Calculated properties

At the r2SCAN+rVV10 level, BrMoTe4 (P-1) shows a volume of 30.5 Å³/atom.

At the r2SCAN+U+rVV10 level, K2Fe2Cl7 (C2/m) shows a volume of 31.4 Å³/atom.

According to r2SCAN, GeLa2O2S3 (Pnma) has a volume of 19.8 Å³/atom.

At the r2SCAN+rVV10 level, C19H18FNO (P21) shows a volume of 9.1 Å³/atom.

According to r2SCAN+rVV10, InMnSe5Sn2 (Cmc21) has a volume of 26.4 Å³/atom.

According to r2SCAN+rVV10, BaBr6NaNp (P-31c) has a volume of 36.5 Å³/atom.

At the r2SCAN+rVV10 level, Br6KNaSn (P-31c) shows a volume of 33.8 Å³/atom.

At the r2SCAN level, Ti4CrRh3 (P4/mmm) shows a volume of 14.5 Å³/atom.

According to r2SCAN, Cr3MnNa3Se8 (R-3m) has a volume of 21.8 Å³/atom.

According to r2SCAN, Heusler AlHfRu2 has a volume of 15.1 Å³/atom.

At the r2SCAN level, ClO4PaTi (C2/m) shows a volume of 16.8 Å³/atom.

At the r2SCAN level, CaIrO6Sr2 (I4/m) shows a volume of 13.7 Å³/atom.

At the r2SCAN+rVV10 level, ThTl2Po3 (C2/m) shows a volume of 38.8 Å³/atom.

At the r2SCAN+rVV10 level, Na2PmTe4Y (P2/m) shows a volume of 31.8 Å³/atom.

According to r2SCAN+rVV10, Br6RuTl (C2/m) has a volume of 28.9 Å³/atom.

At the r2SCAN+rVV10 level, As2F14H2Pb (P-1) shows a volume of 13.6 Å³/atom.

According to r2SCAN+rVV10, CsI8PaTl2 (P2/m) has a volume of 46.3 Å³/atom.

According to r2SCAN, Ca7Sn2GeN2 (Cmmm) has a volume of 23.4 Å³/atom.

According to r2SCAN, AlCe2Ru (P63cm) has a volume of 21.7 Å³/atom.

At the r2SCAN level, Ta3Si2 (P4/mbm) shows a volume of 15.6 Å³/atom.

At the r2SCAN level, Sr6PdAg2 (P21/c) shows a volume of 39.2 Å³/atom.

According to r2SCAN+U+rVV10, KTl2TiCl6 (P-1) has a volume of 28.5 Å³/atom.

According to r2SCAN, Hf4InRh (P4/mmm) has a volume of 20.4 Å³/atom.

According to r2SCAN, Ca3N4 (C2/m) has a volume of 15.4 Å³/atom.

At the r2SCAN+U level, ClCsMn2O7V2 (Pma2) shows a volume of 16.9 Å³/atom.

According to r2SCAN, La3Ga3Ge (Imm2) has a volume of 26.2 Å³/atom.

At the r2SCAN level, S5Sc6Zn (C2/m) shows a volume of 18.1 Å³/atom.

According to r2SCAN+rVV10, Ag2TeSe4 (Pbam) has a volume of 24.6 Å³/atom.

According to r2SCAN, C3LuNa3O9 (Ama2) has a volume of 11.5 Å³/atom.

At the r2SCAN+rVV10 level, Ag2F4O2Ru (C2/m) shows a volume of 13.6 Å³/atom.

According to r2SCAN, Ni2PuSi2 (I4/mmm) has a volume of 15.0 Å³/atom.

According to r2SCAN, Ni3Pd4 (C2/m) has a volume of 13.3 Å³/atom.